Relaxed structures from a DFT study of an ordered monolayer of the carboxylic acid C5H10O2 (R-COOH → RCOO* + ½ H2, R = butyl) on bare WC(0001), ending in W

They can include metastable forms, forms that only their symmetry keeps from distorting, and reference structures, such as a clean host or a free molecule. Many lattices were held, and may come from another functional. Learned potentials proposed many of the starting structures, and made any amorphous part.

A slab (25 C, 18 H, 4 O and 20 W atoms), relaxed in rev-vdW-DF2 with the first 15 atoms held:
67
Lattice="-5.0353 -5.8142 0 2.5176 -4.3607 0 0 0 36" pbc="T T F"
W -2.518 -7.268 1
W 0 -5.814 1
W -2.518 -4.361 1
W 0 -2.907 1
W 0 0 1
C -0.839 -7.268 2.416
C -3.357 -5.814 2.416
C -0.839 -4.361 2.416
C 1.678 -2.907 2.416
C -0.839 -1.454 2.416
W -2.518 -7.268 3.833
W 0 -5.814 3.833
W -2.518 -4.361 3.833
W 0 -2.907 3.833
W 0 0 3.833
C -0.839 -7.267 5.255
C -3.357 -5.814 5.255
C -0.837 -4.362 5.259
C 1.679 -2.906 5.256
C -0.839 -1.453 5.255
W -2.518 -7.266 6.682
W 0.003 -5.819 6.684
W -2.521 -4.361 6.68
W 0.002 -2.905 6.681
W 0 0 6.681
C -3.353 -8.72 8.121
C -0.849 -7.281 8.122
C -3.357 -5.819 8.112
C -0.84 -4.36 8.13
C -0.833 -1.452 8.117
W -2.524 -7.292 9.53
W -5.024 -5.806 9.521
W 0.001 -5.816 9.492
W -2.509 -4.374 9.53
W -0.004 -2.895 9.538
C -0.847 -4.3 11.352
H -0.307 -6.46 11.512
O -2.218 -4.308 11.529
O -0.236 -3.082 11.548
O -2.462 -9.852 11.587
O -2.554 -7.604 11.595
C -0.125 -5.46 12.028
H 0.953 -5.268 12.067
C -2.57 -8.733 12.205
H -1.734 -5.895 13.412
C -0.656 -5.673 13.461
C -2.826 -8.745 13.684
H -2.592 -3.37 13.707
H 1.107 -3.02 13.773
H 0.187 -0.655 13.929
H -0.549 -4.707 13.994
H -2.569 -7.759 14.093
H -1.336 -2.222 14.146
C 0.094 -6.768 14.217
C -4.674 -5.517 14.459
H -3.58 -5.363 14.465
C -0.324 -6.86 15.684
H -1.406 -7.039 15.783
H 1.257 -4.247 15.868
C 2.359 -4.155 15.895
H -0.099 -5.928 16.229
H -2.321 -3.322 16.202
H 0.227 -1.923 16.175
H -2.467 -9.025 16.426
C 0.437 -0.963 16.675
H -3.503 -6.678 16.758
H 0.03 -1.02 17.696

A slab (25 C, 18 H, 4 O and 20 W atoms), relaxed in rev-vdW-DF2 with the first 15 atoms held:
67
Lattice="-5.0353 -5.8142 0 2.5176 -4.3607 0 0 0 36" pbc="T T F"
W -2.518 -7.268 1
W 0 -5.814 1
W -2.518 -4.361 1
W 0 -2.907 1
W 0 0 1
C -0.839 -7.268 2.416
C -3.357 -5.814 2.416
C -0.839 -4.361 2.416
C 1.678 -2.907 2.416
C -0.839 -1.454 2.416
W -2.518 -7.268 3.833
W 0 -5.814 3.833
W -2.518 -4.361 3.833
W 0 -2.907 3.833
W 0 0 3.833
C -0.837 -7.267 5.258
C -3.354 -5.812 5.255
C -0.84 -4.362 5.258
C 1.679 -2.906 5.253
C -0.841 -1.454 5.255
W -2.513 -7.266 6.68
W -0.003 -5.814 6.693
W -2.515 -4.359 6.691
W -0.005 -2.909 6.68
W 0.001 -0.002 6.676
C -0.841 -7.268 8.145
C -3.343 -5.819 8.105
C -0.839 -4.361 8.133
C 1.67 -2.894 8.103
C -0.844 -1.471 8.117
W -2.521 -10.166 9.434
W -2.553 -7.275 9.521
W 0.019 -5.81 9.547
W -2.536 -4.365 9.545
W 0.043 -2.909 9.523
O -2.774 -7.467 11.632
O -0.01 -6.144 11.616
O -2.517 -4.042 11.618
O 0.295 -2.771 11.641
C -3.747 -8.04 12.239
C -0.008 -7.272 12.222
C -3.722 -8.049 13.742
C -2.494 -2.918 13.725
H -3.818 -5.893 13.914
H -0.059 -5.139 13.964
H -1.434 -3.045 14.016
H -2.674 -8.142 14.068
H -1.619 -5.928 14.099
H -3.003 -3.833 14.072
H 0.763 -3.119 14.102
H -0.355 -0.879 14.055
C -4.328 -6.773 14.349
C -0.557 -6.031 14.384
C -4.189 -6.771 15.874
C -0.405 -6.063 15.905
H -3.121 -6.861 16.135
H -1.785 -8.977 16.18
H 0.664 -6.163 16.162
H -0.516 -3.912 16.235
H -0.887 -6.975 16.306
H 1.695 -3.995 16.348
H 0.365 -1.864 16.282
H -2.068 -4.744 16.41
C -4.78 -5.538 16.548
C -0.989 -4.837 16.601
H -4.643 -5.571 17.64
H -0.842 -4.879 17.692

A slab (25 C, 18 H, 4 O and 20 W atoms), relaxed in rev-vdW-DF2 with the first 15 atoms held:
67
Lattice="-5.0353 -5.8142 0 2.5176 -4.3607 0 0 0 36" pbc="T T F"
W -2.518 -7.268 1
W 0 -5.814 1
W -2.518 -4.361 1
W 0 -2.907 1
W 0 0 1
C -0.839 -7.268 2.416
C -3.357 -5.814 2.416
C -0.839 -4.361 2.416
C 1.678 -2.907 2.416
C -0.839 -1.454 2.416
W -2.518 -7.268 3.833
W 0 -5.814 3.833
W -2.518 -4.361 3.833
W 0 -2.907 3.833
W 0 0 3.833
C -0.839 -7.268 5.254
C -3.356 -5.814 5.254
C -0.838 -4.36 5.255
C 1.678 -2.906 5.255
C -0.839 -1.454 5.254
W -2.517 -7.266 6.683
W -0.001 -5.816 6.683
W -2.52 -4.359 6.685
W -0.001 -2.908 6.685
W 0.001 -0.002 6.679
C -3.353 -8.719 8.112
C -0.841 -7.266 8.117
C -3.359 -5.812 8.124
C -0.84 -4.366 8.129
C -0.844 -1.447 8.113
W -2.521 -7.244 9.523
W 0.024 -5.83 9.545
W -2.534 -4.36 9.517
W 2.501 -4.364 9.53
W 0.021 -2.918 9.502
C 0.882 -4.46 11.398
O 2.245 -4.452 11.543
H 0.315 -2.3 11.527
O -2.493 -6.933 11.592
O 0.27 -5.673 11.561
O -2.563 -4.682 11.582
H -0.925 -3.504 12.088
C 0.151 -3.299 12.051
C -2.468 -5.803 12.199
H -3.283 -8.64 13.428
C 0.678 -3.062 13.483
C -2.216 -5.787 13.679
H 0.074 -1.008 13.714
H -1.114 -5.7 13.772
H -2.717 -3.702 13.9
H 0.585 -4.023 14.026
H -2.477 -6.772 14.091
H -1.169 -2.169 14.163
C -0.083 -1.969 14.23
C -2.886 -4.648 14.444
H -3.98 -4.805 14.455
C 0.335 -1.862 15.697
H -3.62 -7.48 15.791
H -1.262 -4.45 15.849
C -2.364 -4.534 15.877
H -0.214 -6.758 16.113
H 0.125 -2.793 16.248
H -0.196 -1.043 16.21
H -2.581 -5.465 16.428
C -0.435 -7.705 16.632
H -1.531 -7.792 16.713
H -2.548 -3.268 17.653

A slab (14 C, 9 H, 2 O and 12 W atoms), relaxed in rev-vdW-DF2 with the first 9 atoms held:
37
Lattice="-2.5176 -4.3607 0 2.5176 -4.3607 0 0 0 36" pbc="T T F"
W 0 -5.814 1
W 0 -2.907 1
W 0 0 1
C -0.839 -4.361 2.416
C 1.678 -2.907 2.416
C -0.839 -1.454 2.416
W 0 -5.814 3.833
W 0 -2.907 3.833
W 0 0 3.833
C -0.839 -4.359 5.261
C 1.679 -2.907 5.257
C -0.839 -1.454 5.257
W 0.003 -5.818 6.68
W 2.513 -4.36 6.68
W 0.002 -2.904 6.682
C -0.828 -7.268 8.118
C 1.675 -5.81 8.121
C -0.838 -4.362 8.129
W -0.002 -5.806 9.538
W -2.511 -4.355 9.541
W -0.002 -2.909 9.493
C -0.897 -4.386 11.374
H 0.637 -2.737 11.424
O -0.216 -5.569 11.544
O -2.258 -4.458 11.542
C -0.256 -3.162 12.014
H -1.01 -2.374 12.142
H 1.158 -4.284 13.222
C 0.415 -3.485 13.365
H 0.969 -2.586 13.687
H -1.185 -4.759 14.072
C -0.612 -3.883 14.425
H -1.349 -3.068 14.555
H 0.789 -5.025 15.646
C 0.058 -4.206 15.761
H 0.601 -3.331 16.156
H -0.678 -4.515 16.519

A slab (14 C, 9 H, 2 O and 12 W atoms), relaxed in rev-vdW-DF2 with the first 9 atoms held:
37
Lattice="-2.5176 -4.3607 0 2.5176 -4.3607 0 0 0 36" pbc="T T F"
W 0 -5.814 1
W 0 -2.907 1
W 0 0 1
C -0.839 -4.361 2.416
C 1.678 -2.907 2.416
C -0.839 -1.454 2.416
W 0 -5.814 3.833
W 0 -2.907 3.833
W 0 0 3.833
C -0.84 -4.36 5.257
C 1.679 -2.907 5.257
C -0.839 -1.453 5.257
W 0 -5.815 6.683
W 0.001 -2.907 6.685
W -0.001 -0.001 6.684
C -0.846 -4.349 8.128
C 1.672 -2.92 8.117
C -0.826 -1.456 8.117
W -0.002 -5.81 9.449
W 2.517 -4.36 9.538
W -0.001 -2.907 9.543
O -2.219 -4.231 11.628
O -0.27 -3.095 11.652
C -1.235 -3.694 12.245
C -1.177 -3.831 13.746
H 2.016 -4.935 13.859
H -0.476 -4.664 13.957
H -0.695 -2.927 14.158
H 1.848 -3.229 14.268
C -0.01 -8.469 14.402
C -2.408 -4.456 15.886
H 0.758 -5.57 16.014
H -1.746 -5.336 15.998
H -1.908 -3.632 16.427
C 1.274 -4.745 16.533
H 0.614 -3.863 16.484
H 1.376 -5.028 17.592

A slab (14 C, 9 H, 2 O and 12 W atoms), relaxed in rev-vdW-DF2 with the first 9 atoms held:
37
Lattice="-2.5176 -4.3607 0 2.5176 -4.3607 0 0 0 36" pbc="T T F"
W 0 -5.814 1
W 0 -2.907 1
W 0 0 1
C -0.839 -4.361 2.416
C 1.678 -2.907 2.416
C -0.839 -1.454 2.416
W 0 -5.814 3.833
W 0 -2.907 3.833
W 0 0 3.833
C -0.839 -4.36 5.257
C 1.679 -2.907 5.257
C -0.839 -1.453 5.257
W 0.001 -5.814 6.685
W -0.001 -2.908 6.684
W 0 -0.001 6.683
C 1.67 -5.827 8.118
C -0.826 -4.363 8.118
C 1.67 -2.893 8.126
W 0 -8.711 9.448
W -0.002 -5.816 9.542
W 0 -2.907 9.538
O 0.272 -2.746 11.625
O -0.326 -5.913 11.664
C 1.158 -2.044 12.234
H 0.117 -0.828 13.548
C 0.826 -1.675 13.655
H 0.162 -4.991 14.057
H 0.238 -2.502 14.079
H 0.752 -7.362 14.328
C -0.545 -5.656 14.585
C 0.189 -6.875 15.145
H -0.96 -5.077 15.429
H -0.558 -7.615 15.489
H -0.71 -1.345 16.037
C 1.114 -6.518 16.309
H -0.8 -3.018 16.639
H 0.526 -6.171 17.175

A slab (14 C, 9 H, 2 O and 12 W atoms), relaxed in rev-vdW-DF2 with the first 9 atoms held:
37
Lattice="-2.5176 -4.3607 0 2.5176 -4.3607 0 0 0 36" pbc="T T F"
W 0 -5.814 1
W 0 -2.907 1
W 0 0 1
C -0.839 -4.361 2.416
C 1.678 -2.907 2.416
C -0.839 -1.454 2.416
W 0 -5.814 3.833
W 0 -2.907 3.833
W 0 0 3.833
C -0.839 -7.268 5.257
C -0.84 -4.361 5.257
C -0.839 -1.453 5.257
W -0.001 -5.815 6.685
W -2.517 -4.36 6.684
W 0.001 -2.908 6.683
C -0.824 -7.268 8.119
C 1.67 -5.801 8.126
C -0.845 -4.373 8.119
W -0.009 -2.9 9.448
W 0.002 -5.813 9.541
W -0.001 0 9.54
O 0.235 -5.56 11.647
O 2.236 -4.509 11.642
C 1.174 -4.915 12.234
C 0.989 -4.506 13.671
H 1.267 -3.438 13.713
H -0.08 -4.594 13.915
H -1.434 -2.925 14.258
H 0.309 -1.141 14.273
C 1.823 -5.3 14.691
C 1.156 -6.604 15.124
H 0.115 -6.383 15.428
H 1.98 -4.671 15.586
H 0.439 -3.064 16.048
C -0.625 -2.907 16.287
H -1.057 -3.887 16.546
H -0.669 -2.273 17.187

A slab (31 C, 18 H, 4 O and 28 W atoms), relaxed in rev-vdW-DF2 with the first 21 atoms held:
81
Lattice="-7.5529 -7.2678 0 2.5176 -4.3607 0 0 0 36" pbc="T T F"
W -5.035 -8.721 1
W -2.518 -7.268 1
W -5.035 -5.814 1
W 0 -5.814 1
W -2.518 -4.361 1
W 0 -2.907 1
W 0 0 1
C -3.357 -8.721 2.416
C -5.874 -7.268 2.416
C -0.839 -7.268 2.416
C -3.357 -5.814 2.416
C -0.839 -4.361 2.416
C 1.678 -2.907 2.416
C -0.839 -1.454 2.416
W -5.035 -8.721 3.833
W -2.518 -7.268 3.833
W -5.035 -5.814 3.833
W 0 -5.814 3.833
W -2.518 -4.361 3.833
W 0 -2.907 3.833
W 0 0 3.833
C -5.874 -10.174 5.261
C -3.359 -8.725 5.26
C -5.876 -7.268 5.263
C -0.839 -7.269 5.255
C -3.359 -5.816 5.257
C -0.838 -4.36 5.255
C -0.839 -1.451 5.262
W -5.033 -11.622 6.694
W -5.04 -8.722 6.694
W -2.519 -7.27 6.679
W -5.037 -5.819 6.694
W 0.001 -5.811 6.678
W -2.516 -4.361 6.676
W 0.002 -2.907 6.684
C -3.36 -8.742 8.117
C -0.835 -7.257 8.104
C -3.366 -5.818 8.113
C -0.829 -4.352 8.107
C 1.674 -2.904 8.124
C -0.837 -1.444 8.132
C -5.875 -7.272 8.167
W -4.987 -8.736 9.535
W -2.487 -7.276 9.457
W -0.048 -5.809 9.504
W -2.521 -4.38 9.453
W -0.043 -2.898 9.549
W -4.997 -5.794 9.566
W 2.469 -4.356 9.558
H -0.596 -5.575 11.403
C -0.817 -1.475 11.365
O -0.123 -0.287 11.539
O -4.979 -8.435 11.577
O -5.153 -6.199 11.632
O -0.077 -2.617 11.557
C 0.337 -5.827 12.055
C -5.198 -7.344 12.212
H -2.42 -3.615 12.156
H -2.149 -6.945 12.515
H 0.319 -4.923 12.69
C -2.535 -2.731 12.822
H -6.153 -9.454 13.352
C -1.441 -7.045 13.369
H -4.272 -4.817 13.525
H -1.809 -2.871 13.644
C -5.539 -7.408 13.676
H -6.429 -6.765 13.788
H -1.569 -6.133 13.983
C -5.82 -8.824 14.193
C -1.781 -8.292 14.178
H -4.736 -6.911 14.251
H -4.887 -9.28 14.571
H -2.787 -8.235 14.62
H 0.067 -3.646 14.927
H -0.259 -1.127 14.887
H -3.577 -4.074 15
C 0.666 -1.584 15.288
C 0.373 -3.004 15.772
H -6.581 -8.221 16.143
H 1.267 -3.462 16.225
H -0.434 -3.026 16.521

A slab (31 C, 18 H, 4 O and 28 W atoms), relaxed in rev-vdW-DF2 with the first 21 atoms held:
81
Lattice="-5.0353 5.8142 0 -2.5176 -7.2678 0 0 0 36" pbc="T T F"
W -2.518 -4.361 1
W -5.035 -2.907 1
W -2.518 -1.454 1
W -5.035 0 1
W 0 0 1
W -2.518 1.454 1
W -5.035 2.907 1
C -3.357 -5.814 2.416
C -3.357 -2.907 2.416
C -5.875 -1.454 2.416
C -0.839 -1.454 2.416
C -3.357 0 2.416
C -5.875 1.454 2.416
C -3.357 2.907 2.416
W -2.518 -4.361 3.833
W -5.035 -2.907 3.833
W -2.518 -1.454 3.833
W -5.035 0 3.833
W 0 0 3.833
W -2.518 1.454 3.833
W -5.035 2.907 3.833
C -3.355 -5.814 5.258
C -3.359 -2.908 5.259
C -5.874 -1.454 5.258
C -0.838 -1.454 5.262
C -3.356 -0.002 5.255
C -5.874 1.453 5.259
C -3.358 2.908 5.26
W -2.517 -4.36 6.688
W -5.039 -2.903 6.689
W -7.551 -1.453 6.691
W -2.516 -1.458 6.684
W -5.041 -0.002 6.681
W -2.515 1.458 6.677
W -5.033 2.905 6.692
C -3.341 -5.812 8.113
C -3.364 -2.922 8.135
C -5.882 -1.462 8.133
C -0.823 -1.453 8.141
C -3.358 -0.007 8.096
C -5.888 1.462 8.117
C -3.368 2.919 8.124
W -2.545 1.437 9.446
W -2.541 -4.381 9.546
W -4.997 -2.913 9.536
W -2.529 -1.419 9.484
W -5.021 0.015 9.474
W -2.528 -7.24 9.568
W -5.045 2.876 9.576
H -3.111 -1.685 11.377
C -0.882 -1.267 11.352
O -5.308 3.309 11.533
O -2.861 -4.328 11.649
O -4.812 -3.193 11.63
H -4.761 -0.34 11.644
O -0.075 -0.189 11.588
H -2.359 0.97 11.701
C -2.271 -1.178 11.992
C -3.886 -3.834 12.244
H -4.652 1.328 12.327
C -2.782 0.203 12.404
C -4.314 0.294 12.475
H -2.246 -1.884 12.841
H -2.342 0.479 13.382
C -4.018 -4.007 13.738
H -6.01 -0.293 13.697
H -5.915 -2.978 13.834
C -4.912 -0.256 13.771
H -3.544 2.552 13.791
H -3.55 -4.969 14.009
H -4.553 -1.272 13.991
H -3.393 -3.233 14.228
C -2.945 3.367 14.231
H -4.637 0.393 14.62
H -5.141 2.657 15.798
C -3.068 3.334 15.752
H -4.952 4.423 15.855
H -2.637 2.395 16.146
H -4.981 -3.115 16.187
C -4.521 3.471 16.208
H -4.612 3.445 17.304

A slab (31 C, 18 H, 4 O and 28 W atoms), relaxed in rev-vdW-DF2 with the first 21 atoms held:
81
Lattice="-5.0353 5.8142 0 -2.5176 -7.2678 0 0 0 36" pbc="T T F"
W -2.518 -4.361 1
W -5.035 -2.907 1
W -2.518 -1.454 1
W -5.035 0 1
W 0 0 1
W -2.518 1.454 1
W -5.035 2.907 1
C -3.357 -5.814 2.416
C -3.357 -2.907 2.416
C -5.875 -1.454 2.416
C -0.839 -1.454 2.416
C -3.357 0 2.416
C -5.875 1.454 2.416
C -3.357 2.907 2.416
W -2.518 -4.361 3.833
W -5.035 -2.907 3.833
W -2.518 -1.454 3.833
W -5.035 0 3.833
W 0 0 3.833
W -2.518 1.454 3.833
W -5.035 2.907 3.833
C -3.356 -5.816 5.261
C -3.357 -2.908 5.258
C -5.873 -1.453 5.261
C -0.839 -1.451 5.258
C -3.357 -0.001 5.259
C -5.874 1.452 5.258
C -3.355 2.907 5.257
W -2.52 -4.363 6.685
W -5.037 -2.902 6.687
W -7.551 -1.451 6.693
W -2.518 -1.452 6.686
W -5.033 -0.003 6.689
W -2.515 1.45 6.686
W -5.035 2.907 6.678
C -3.367 -5.822 8.134
C -3.373 -2.911 8.118
C -5.876 -1.451 8.148
C -0.835 -1.433 8.115
C -3.361 0.004 8.125
C -5.875 1.441 8.108
C -3.341 2.906 8.113
W -5.053 2.92 9.433
W -2.494 -4.35 9.495
W -5.043 -2.938 9.532
W -2.51 -1.471 9.478
W -2.542 1.468 9.532
W -5.001 0.019 9.571
W -0.03 -0.002 9.59
H -3.033 -4.013 11.321
C -6.607 0.025 11.393
O -5.206 -3.245 11.617
H -1.974 -1.536 11.648
O -7.323 -1.142 11.568
O -5.263 -0.08 11.582
O -2.691 1.768 11.645
C -2.239 -4.552 11.987
H -5.49 2.509 11.988
C -2.764 2.902 12.24
C -1.394 -3.422 12.575
C -2.174 -2.093 12.614
H -2.943 -4.943 12.742
H -3.258 -2.278 12.653
H -6.114 2.106 13.597
H -6.152 -2.292 13.706
C -1.773 -1.141 13.736
H -0.715 -0.855 13.658
H -2.376 -0.223 13.679
C -2.968 2.926 13.736
H -3.915 2.389 13.933
H -2.187 2.297 14.204
C -5.522 -2.938 14.34
H -4.514 -2.488 14.303
H -1.944 -1.613 14.72
H -6.797 -0.877 15.711
C -6.029 -2.914 15.781
H -4.508 3.878 15.827
C -6.114 -1.488 16.326
H -5.127 -0.999 16.309
H -5.369 -3.523 16.425
H -6.482 -1.468 17.363

A slab (31 C, 18 H, 4 O and 28 W atoms), relaxed in rev-vdW-DF2 with the first 21 atoms held:
81
Lattice="-7.5529 -7.2678 0 2.5176 -4.3607 0 0 0 36" pbc="T T F"
W -5.035 -8.721 1
W -2.518 -7.268 1
W -5.035 -5.814 1
W 0 -5.814 1
W -2.518 -4.361 1
W 0 -2.907 1
W 0 0 1
C -3.357 -8.721 2.416
C -5.874 -7.268 2.416
C -0.839 -7.268 2.416
C -3.357 -5.814 2.416
C -0.839 -4.361 2.416
C 1.678 -2.907 2.416
C -0.839 -1.454 2.416
W -5.035 -8.721 3.833
W -2.518 -7.268 3.833
W -5.035 -5.814 3.833
W 0 -5.814 3.833
W -2.518 -4.361 3.833
W 0 -2.907 3.833
W 0 0 3.833
C -3.357 -8.72 5.255
C -5.875 -7.268 5.255
C -0.838 -7.267 5.26
C -3.355 -5.813 5.258
C -0.84 -4.362 5.262
C 1.676 -2.91 5.257
C -0.842 -1.455 5.26
W -5.036 -8.721 6.679
W -2.515 -7.266 6.684
W -5.035 -5.813 6.679
W -0.001 -5.813 6.698
W -2.513 -4.358 6.694
W -0.004 -2.91 6.692
W -0.001 -0.003 6.684
C -5.878 -10.164 8.119
C -3.375 -8.716 8.106
C -5.868 -7.278 8.108
C -0.821 -7.266 8.138
C -3.353 -5.801 8.109
C -0.838 -4.358 8.141
C -0.838 -1.473 8.132
W -5.028 -8.715 9.541
W -2.541 -7.266 9.459
W -5.044 -5.812 9.462
W 2.515 -4.356 9.451
W 0.049 -2.919 9.545
W 0.002 -5.811 9.556
W -2.553 -4.365 9.559
O -5.254 -9.016 11.622
O -0.038 -6.126 11.63
O -2.551 -4.02 11.646
O 0.273 -2.735 11.661
C -2.578 -2.888 12.246
C -6.249 -9.517 12.252
H -4.53 -7.219 13.019
C -2.739 -2.881 13.742
C -6.159 -9.56 13.754
H -1.283 -7.494 13.944
H -0.437 -5.108 13.943
H -5.339 -10.258 14.007
H -3.721 -8.319 14.127
C -4.521 -7.557 14.068
H 0.465 -2.729 14.145
H -6.683 -7.5 14.18
H -2.153 -3.721 14.153
H -1.314 -1.326 14.202
C -5.865 -8.204 14.421
C 0.144 -5.921 14.412
H -3.262 -5.88 14.673
C -4.19 -6.383 14.988
H -4.993 -5.627 14.97
H -5.913 -8.363 15.515
C -0.091 -5.948 15.923
H -4.066 -6.708 16.035
H -1.163 -6.129 16.122
H -0.181 -3.787 16.215
H -2.071 -2.447 16.364
H 1.434 -4.485 16.467
C 0.356 -4.662 16.617
H 0.167 -4.699 17.7
